DFT results

Task: estimate the DFT-PBEsol result for Ta4AlSiC2 in Pm (P = 20 GPa).
Answer: V/N 12.7 A^3/atom

Task: estimate the MACE-MPA-0 (machine-learned potential) result for manganese antimonide in P6_3/mmc (P = 7.5 GPa) (remark: doubtful: it relaxed to a cell whose proportions differ from the given one's by over 8%).
Answer: V/N 18.1 A^3/atom

Task: estimate the MACE-MPA-0 (machine-learned potential) result for Cu4Mn4PAs3 in Amm2 ((001) plane strained biaxially by +1%) (remark: not the ground state).
Answer: V/N 14.2 A^3/atom

Task: estimate the PET-OMAD-S (machine-learned potential) result for SnMgSiGeN4 in Cm (+1% biaxial strain in the (001) plane).
Answer: V/N 12.8 A^3/atom

Task: estimate the MACE-MPA-0 (machine-learned potential) result for ScInN2 in R-3m ((10-10) plane strained biaxially by -1%).
Answer: V/N 12.0 A^3/atom

Task: estimate the DFT-PBEsol result for barium zirconium sulfide in P6_3/mmc.
Answer: V/N 24.4 A^3/atom

Task: estimate the BLYP result for Ga3Al2Sb5 in R3m (at 6 GPa).
Answer: V/N 28.7 A^3/atom

Task: estimate the PET-OMAD-S+D3(BJ) (machine-learned potential) result for YSc2InN4 in I-4m2 ((001) plane strained biaxially by +1%).
Answer: V/N 12.2 A^3/atom

Q: What does SevenNet-l3i5 (machine-learned potential) give for Ba2ZrTiO6 in Fm-3m?
A: The V/N is 14.2 A^3/atom.

Task: estimate the DFT (r2SCAN) result for Ta2TiN3 in P-6m2 (P = 4 GPa).
Answer: V/N 10.4 A^3/atom

Q: What does DFT-PBE give for GeSi2O6 in C2?
A: The V/N is 13.7 A^3/atom.

Task: estimate the DFT-PBEsol result for ZnAl2 in P-3m1.
Answer: V/N 15.6 A^3/atom

Q: What does DFT-PBE give for Zn2Sn2P3As in C2 (-1% biaxial strain in the (010) plane)?
A: The V/N is 24.0 A^3/atom.

Task: estimate the PET-OMat-S (machine-learned potential) result for WMo2 in Fmmm.
Answer: V/N 15.9 A^3/atom

Q: What does PBE+D3(BJ) give for Sb16Te3 in R-3m ((0001) plane strained biaxially by +1%)?
A: The V/N is 30.5 A^3/atom.

Task: estimate the DFT-PBEsol result for antifluorite rubidium telluride in Fm-3m.
Answer: V/N 50.1 A^3/atom